DFT results

crystal; case; method; remark; result
elementary step *SiCl2I2 → *SiClI2 + *Cl on the Si/Ti-terminated (131) facet of TiSi2 (C54 structure, a < b < c); -; harmonic transition-state theory on optB88-vdW//rev-vdW-DF2; "the same calculation in rev-vdW-DF2 missed its lab check on barriers; an adsorbate has partly split; it probably has a faster way to split"; "log10 of the rate constant of the forward reaction in s⁻¹ at 200 °C 12.6; log10 of the rate constant of the forward reaction in s⁻¹ at 300 °C 12.6; log10 of the rate constant of the forward reaction in s⁻¹ at 400 °C 12.6"
MoOCl4* + B* → MoOCl3* + BCl* on Mo(110); -; harmonic transition-state theory on RPBE//rev-vdW-DF2; the barrier may be far too high, as the path may not begin at the reactant's lowest pose; "log10 of the forward rate constant in site⁻¹ s⁻¹ at 200 °C and unit coverages 5.7; log10 of the forward rate constant in site⁻¹ s⁻¹ at 300 °C and unit coverages 7.0; log10 of the forward rate constant in site⁻¹ s⁻¹ at 400 °C and unit coverages 7.9; log10(k_rev/s⁻¹) at 300 °C, per site at unit coverages 2.4"
Ta(NH2)(HI)I* → Ta(NH2)I* + HI* on the N-terminated ε-TaN(10-11) surface; -; harmonic transition-state theory on RPBE//rev-vdW-DF2; only an estimate, as no saddle converged; "log10 of the rate constant of the forward reaction in s⁻¹ at 200 °C 9.4; log10 of the rate constant of the forward reaction in s⁻¹ at 300 °C 10.0; log10 of the rate constant of the forward reaction in s⁻¹ at 400 °C 10.4; log10(k_rev/s⁻¹) at 300 °C, per site at unit coverages 5.6"
*SiH3SiH2SiH2 → *SiH2SiH2 + *SiH3 on the Si-terminated (112) facet of tetragonal-phase MoSi2; -; harmonic transition-state theory on RPBE//rev-vdW-DF2; -; "log10 of the rate constant of the forward reaction in s⁻¹ at 200 °C 2.4; log10 of the rate constant of the forward reaction in s⁻¹ at 300 °C 4.1; log10 of the rate constant of the forward reaction in s⁻¹ at 400 °C 5.2; log10(k_rev/s⁻¹) at 300 °C, per site at unit coverages -3.9"
reaction CNH* → NH* + C* on Ni/Si-terminated NiSi(010) (axes b < a < c); -; harmonic transition-state theory on r²SCAN+rVV10//rev-vdW-DF2; the same calculation in rev-vdW-DF2 missed its lab check on barriers; "log10 of the rate constant of the forward reaction in s⁻¹ at 200 °C 1.4; log10 of the rate constant of the forward reaction in s⁻¹ at 300 °C 3.5; log10 of the rate constant of the forward reaction in s⁻¹ at 400 °C 4.9; log10(k_rev/s⁻¹) at 300 °C, per site at unit coverages -4.8"
surface reaction CH3CH(CH3)CH2C(CH3)CH3_ads → CH3CH(CH3)CHC(CH3)CH3_ads + H_ads on single-crystal Ru(0001); -; harmonic transition-state theory on optB88-vdW//rev-vdW-DF2; the same calculation in rev-vdW-DF2 missed its lab check on barriers; "log10 of the rate constant of the forward reaction in s⁻¹ at 200 °C 9.6; log10 of the rate constant of the forward reaction in s⁻¹ at 300 °C 10.2; log10 of the rate constant of the forward reaction in s⁻¹ at 400 °C 10.6; log10(k_rev/s⁻¹) at 300 °C, per site at unit coverages 6.0"
breakdown of CHC(O)O already adsorbed on copper (111) into CO2* and CH*; -; harmonic transition-state theory on rev-vdW-DF2; this method missed its lab check on barriers; "log10 of the rate constant of the forward reaction in s⁻¹ at 200 °C 5.8; log10 of the rate constant of the forward reaction in s⁻¹ at 300 °C 7.2; log10 of the rate constant of the forward reaction in s⁻¹ at 400 °C 8.2; log10(k_rev/s⁻¹) at 300 °C, per site at unit coverages 5.2"
dissociation of adsorbed C2H2 into 2 adsorbed CH on Ir(111) at a Zn precoverage of 15.5 nm⁻²; 1.03 nm² surface supercell; harmonic transition-state theory on optB88-vdW//rev-vdW-DF2; "the same calculation in rev-vdW-DF2 missed its lab check on clean surfaces' barriers; the saddle has no imaginary mode on a rigid slab"; "log10 of the rate constant of the forward reaction in s⁻¹ at 200 °C -9.8; log10 of the rate constant of the forward reaction in s⁻¹ at 300 °C -5.8; log10 of the rate constant of the forward reaction in s⁻¹ at 400 °C -3.0; log10(k_rev/s⁻¹) at 300 °C, per site at unit coverages 9.5; log10 of the reaction probability per gas-surface collision at 300 °C -16.6"
BH3* + Cl* → BH2* + HCl* on Rh(211); -; harmonic transition-state theory on optB88-vdW//rev-vdW-DF2; "the same calculation in rev-vdW-DF2 missed its lab check on barriers; probably too high; no saddle, and the path may rise further; a reactant or product has no intact minimum"; "log10 of the forward rate constant in site⁻¹ s⁻¹ at 200 °C and unit coverages -2.8; log10 of the forward rate constant in site⁻¹ s⁻¹ at 300 °C and unit coverages 0.3; log10 of the forward rate constant in site⁻¹ s⁻¹ at 400 °C and unit coverages 2.5"
elementary step CH2NCH* → CHNCH* + H* at the Al/Ir-terminated (110) surface of IrAl; -; harmonic transition-state theory on optB88-vdW//rev-vdW-DF2; the same calculation in rev-vdW-DF2 missed its lab check on barriers; "log10 of the rate constant of the forward reaction in s⁻¹ at 200 °C 7.7; log10 of the rate constant of the forward reaction in s⁻¹ at 300 °C 8.7; log10 of the rate constant of the forward reaction in s⁻¹ at 400 °C 9.4; log10(k_rev/s⁻¹) at 300 °C, per site at unit coverages 4.6"
the reaction CH3C(CH2)NH2* → CH2C(CH2)NH2* + H* on Si-terminated CoSi2(111); -; harmonic transition-state theory on r²SCAN+rVV10//rev-vdW-DF2; the same calculation in rev-vdW-DF2 missed its lab check on barriers; "log10 of the rate constant of the forward reaction in s⁻¹ at 200 °C 5.5; log10 of the rate constant of the forward reaction in s⁻¹ at 300 °C 6.7; log10 of the rate constant of the forward reaction in s⁻¹ at 400 °C 7.6; log10(k_rev/s⁻¹) at 300 °C, per site at unit coverages 4.6; log10 of the reaction probability per gas-surface collision at 300 °C 0.0"
the reaction Ta(CH3O)3* → Ta(CH3O)2* + CH3O* on Si-terminated TaSi2(10-12); -; harmonic transition-state theory on RPBE//rev-vdW-DF2; "the surface itself rearranges; only an estimate, as no saddle converged"; "log10 of the rate constant of the forward reaction in s⁻¹ at 200 °C 4.8; log10 of the rate constant of the forward reaction in s⁻¹ at 300 °C 6.3; log10 of the rate constant of the forward reaction in s⁻¹ at 400 °C 7.3; log10(k_rev/s⁻¹) at 300 °C, per site at unit coverages 1.1"
cleavage of hydrogen from surface-bound C2H6, with C2H5 and H both staying adsorbed, on Al3Ti(110) terminated by aluminum; -; harmonic transition-state theory on rev-vdW-DF2; this method missed its lab check on barriers; "log10 of the rate constant of the forward reaction in s⁻¹ at 200 °C -4.0; log10 of the rate constant of the forward reaction in s⁻¹ at 300 °C -1.4; log10 of the rate constant of the forward reaction in s⁻¹ at 400 °C 0.5; log10(k_rev/s⁻¹) at 300 °C, per site at unit coverages 3.9; log10 of the reaction probability per gas-surface collision at 300 °C -13.5"
reaction Al(N(CH3)2)3* → Al(N(CH3)2)2* + N(CH3)2* on Al-terminated θ-CuAl2(001); -; harmonic transition-state theory on rev-vdW-DF2; this method missed its lab check on barriers; "log10 of the rate constant of the forward reaction in s⁻¹ at 200 °C 4.4; log10 of the rate constant of the forward reaction in s⁻¹ at 300 °C 6.0; log10 of the rate constant of the forward reaction in s⁻¹ at 400 °C 7.1; log10(k_rev/s⁻¹) at 300 °C, per site at unit coverages 6.3; log10 of the reaction probability per gas-surface collision at 300 °C 0.0"
Al(CH3)2BrCl(ads) → Al(CH3)BrCl(ads) + CH3(ads) on γ-TiAl(110) with Al termination; -; harmonic transition-state theory on optB88-vdW//rev-vdW-DF2; "the same calculation in rev-vdW-DF2 missed its lab check on barriers; a lower path, on which other bonds change too, may exist"; "log10 of the rate constant of the forward reaction in s⁻¹ at 200 °C 1.1; log10 of the rate constant of the forward reaction in s⁻¹ at 300 °C 3.2; log10 of the rate constant of the forward reaction in s⁻¹ at 400 °C 4.6; log10(k_rev/s⁻¹) at 300 °C, per site at unit coverages 1.7"
breakdown of CH2NH already adsorbed on cobalt (0001) into CH2* and NH*; -; harmonic transition-state theory on r²SCAN+rVV10//rev-vdW-DF2; the same calculation in rev-vdW-DF2 missed its lab check on barriers; "log10 of the rate constant of the forward reaction in s⁻¹ at 200 °C 4.6; log10 of the rate constant of the forward reaction in s⁻¹ at 300 °C 6.1; log10 of the rate constant of the forward reaction in s⁻¹ at 400 °C 7.2; log10(k_rev/s⁻¹) at 300 °C, per site at unit coverages 4.0; log10 of the reaction probability per gas-surface collision at 300 °C 0.0"
the reaction W(OH)F4* → WF4* + OH* on Si-terminated tetragonal WSi2(112); -; harmonic transition-state theory on optB88-vdW//rev-vdW-DF2; the same calculation in rev-vdW-DF2 missed its lab check on barriers; "log10 of the rate constant of the forward reaction in s⁻¹ at 200 °C 11.1; log10 of the rate constant of the forward reaction in s⁻¹ at 300 °C 11.5; log10 of the rate constant of the forward reaction in s⁻¹ at 400 °C 11.8; log10(k_rev/s⁻¹) at 300 °C, per site at unit coverages 8.2"
the reaction CH3C(CH2)NC(CH3)NCCH2* → CH2C(CH2)NC(CH3)NCCH2* + H* on Ni-terminated δ-Ni2Si(100) (axes b < a < c); -; harmonic transition-state theory on rev-vdW-DF2; this method missed its lab check on barriers; "log10 of the rate constant of the forward reaction in s⁻¹ at 200 °C 6.4; log10 of the rate constant of the forward reaction in s⁻¹ at 300 °C 7.5; log10 of the rate constant of the forward reaction in s⁻¹ at 400 °C 8.2; log10(k_rev/s⁻¹) at 300 °C, per site at unit coverages 8.8; log10 of the reaction probability per gas-surface collision at 300 °C 0.0"
Rh(C2H5)F2* dissociation into RhF2* and C2H5* on the Al/Rh-terminated RhAl(110) surface; -; harmonic transition-state theory on rev-vdW-DF2; this method missed its lab check on barriers; "log10 of the rate constant of the forward reaction in s⁻¹ at 200 °C 0.8; log10 of the rate constant of the forward reaction in s⁻¹ at 300 °C 2.8; log10 of the rate constant of the forward reaction in s⁻¹ at 400 °C 4.2; log10(k_rev/s⁻¹) at 300 °C, per site at unit coverages 6.3"
the reaction SiH* → H* + Si* on Ru/Si-terminated CsCl-type RuSi(110); -; harmonic transition-state theory on optB88-vdW//rev-vdW-DF2; the same calculation in rev-vdW-DF2 missed its lab check on barriers; "log10 of the rate constant of the forward reaction in s⁻¹ at 200 °C 9.2; log10 of the rate constant of the forward reaction in s⁻¹ at 300 °C 9.9; log10 of the rate constant of the forward reaction in s⁻¹ at 400 °C 10.5; log10(k_rev/s⁻¹) at 300 °C, per site at unit coverages 11.0"
surface reaction CNHC_ads → CNC_ads + H_ads on single-crystal Ni(111); -; harmonic transition-state theory on optB88-vdW//rev-vdW-DF2; the same calculation in rev-vdW-DF2 missed its lab check on barriers; "log10 of the rate constant of the forward reaction in s⁻¹ at 200 °C 1.1; log10 of the rate constant of the forward reaction in s⁻¹ at 300 °C 3.2; log10 of the rate constant of the forward reaction in s⁻¹ at 400 °C 4.7; log10(k_rev/s⁻¹) at 300 °C, per site at unit coverages 0.4"